Computed values

trigonal PdTeSe (P3m1) ((11-20) in-plane biaxial strain of +1%) was studied in rev-vdW-DF2, where its DOS near E<sub>F</sub> (about ±0.2 eV) equals 0.486 states/eV per atom, its ΔE vs. the undeformed cell equals 1.239 meV/atom and its direction-averaged in-plane stress σ<sub>ip</sub> (positive for tension) equals 0.864 GPa.
trigonal Zn<sub>2</sub>HgSTe<sub>2</sub> (P3m1) was studied in PET-OMat-S (machine-learned potential), where its elastic stiffness coefficient c<sub>44</sub> equals 15.75 GPa, its polycrystalline Poisson's ratio ν (Hill average) equals 0.326, its longitudinal sound velocity v<sub>l</sub> (polycrystalline) equals 3.291 km s⁻¹, its aggregate shear-wave velocity V<sub>S</sub> equals 1.671 km s⁻¹ and its Θ<sub>D</sub> (elastic) equals 182.2 K.
Within r2SCAN, lacunar spinel AlMo<sub>4</sub>S<sub>8</sub> (F-43m) (remark: doubtful: the smearing may have much effect on the result) is found to have a net spin moment of 0.0 μB/atom.
Within PBEsol, trigonal MoZrC (P31m) (remark: doubtful) is found to have an average Zr-site bond length (3 nearest neighbors) of 2.279 Å.
rhombohedral Ge<sub>2</sub>Si<sub>3</sub>C<sub>3</sub>Sn<sub>2</sub> (R3m) was studied in LDA, where its heat of formation equals 0.5 eV atom⁻¹.
Al4Se3S (P3m1) was studied in PET-OMat-S+D3(BJ) (machine-learned potential), where its V/N equals 24 Å³/atom.
Within r2SCAN, tetragonal TcO<sub>2</sub> (P4<sub>2</sub>/mnm) is found to have a DOS near E<sub>F</sub> (about ±0.2 eV) of 0.620 states/eV per atom.
Within PBE, hexagonal Ni<sub>6</sub>BSi<sub>2</sub> (P-62m) ((0001) in-plane biaxial strain of +1%) is found to have a (0001) out-of-plane strain of -1.631 %.
Within PBEsol, rhombohedral ZnMg<sub>6</sub>O<sub>7</sub> (R-3m) is found to have a lattice parameter along the a axis of 2.985 Å, a c of 51.11 Å, a mass per unit volume of 4.083 g/cc, an average distance from each atom to its closest neighbor of 2.105 Å, a distance from magnesium to the closest atom in its first coordination shell of 2.092 Å and a longest Mg bond length in the first coordination shell of 2.109 Å.
NiBi2 (P31m) was studied in PBE, where its V/N equals 25 Å³/atom.
orthorhombic ordered Ge<sub>0.25</sub>Si<sub>0.75</sub>C (Pmm2) was studied in PBEsol, where its lowest zone-centre optic mode frequency (negative when imaginary) equals 212.2 cm-1.
Within PBEsol, orthorhombic Pb<sub>2</sub>SbTaO<sub>6</sub> (Pmm2) (under 1.5 GPa) is found to have a hole effective mass (harmonic mean over directions) of 1.105 m_e.
Within HSE06@PBE, orthorhombic ordered Mg<sub>0.75</sub>Zn<sub>0.25</sub>O (Cmmm) (uniaxial strain ∥ [010]: -2.4%) is found to have a calculated E<sub>gap</sub> of 5.0 eV.
trigonal PtTaSe<sub>2</sub>Te<sub>2</sub> (P3m1) was studied in PBE (remark: doubtful: it includes the strain energy of another functional's geometry), where its heat of formation equals -0.4 eV atom⁻¹.
Within r2SCAN, Ge5Si2C3 (Cm) (at 8 GPa) is found to have a longest Ge bond length in the first coordination shell of 2.810 Å and a (V − V<sub>0</sub>)/V<sub>0</sub> of -6.179 %.
trigonal AlInCu<sub>2</sub>Se<sub>4</sub> (P-3m1) ([11-20] axis strained by +2.25%, remaining dimensions unchanged) was studied in PBE, where its hole effective mass (harmonic mean over directions) equals 0.662 m_e, its ΔE vs. the undeformed cell equals 2.218 meV/atom and its σ<sub>uniaxial</sub> (tensile > 0) equals 1.337 GPa.
hexagonal MoNbSe<sub>2</sub>Te<sub>2</sub> (P-6m2) (under 4.5 GPa) was studied in LDA (remark: doubtful: the average over energy may be far from the value at the Fermi level itself, and can even change the other way), where its DOS near E<sub>F</sub> (about ±0.2 eV) equals 0.790 states/eV per atom.
Within r2SCAN, monoclinic ZnCd<sub>3</sub>S<sub>3</sub>Se (Pm) ([010] axis strained by +2.25%, remaining dimensions unchanged) is found to have an electron effective mass of 0.15 m_e.
Within PBE, cubic Ga<sub>2</sub>Ni<sub>6</sub>Pr<sub>3</sub> (Im-3m) is found to have a heat of formation of -0.4 eV atom⁻¹.
Within PBEsol, orthorhombic Ti<sub>2</sub>ZrBa<sub>3</sub>O<sub>9</sub> (Pmm2) ([001] axis strained by +2%, remaining dimensions unchanged) (remark: doubtful) is found to have a hole effective mass (harmonic mean over directions) of 1.338 m_e.
Within PBE+D3(BJ), trigonal V<sub>2</sub>Mo<sub>2</sub>S<sub>7</sub>Te (P3m1) ((0001) in-plane biaxial strain of +2%) is found to have a DOS near E<sub>F</sub> (about ±0.4 eV) of 0.350 states/eV per atom, a spin polarization near the Fermi level of -27.20 %, a maximum local spin moment of 0.765 Bohr magnetons, a ΔE vs. the undeformed cell of 9.514 meV/atom and a direction-averaged in-plane stress σ<sub>ip</sub> (positive for tension) of 4.361 GPa.
rhombohedral AlIn<sub>6</sub>As<sub>7</sub> (R3m) was studied in PBE, where its mass per unit volume equals 5.126 g/cc, its average distance from each atom to its closest neighbor equals 2.632 Å, its lattice parameter along the a axis equals 4.330 Å, its c equals 74.24 Å and its average Al-site bond length (4 nearest neighbors) equals 2.568 Å.
hexagonal ordered Co<sub>2</sub>Ge<sub>0.5</sub>Si<sub>0.5</sub> (P-6m2) was studied in RPBE, where its DOS near E<sub>F</sub> (about ±0.2 eV) equals 1.016 states/eV per atom.
Within WC, tetragonal CuNaF<sub>2</sub> (P4/mmm) is found to have an average Fermi velocity of 1.902 10⁵ m/s.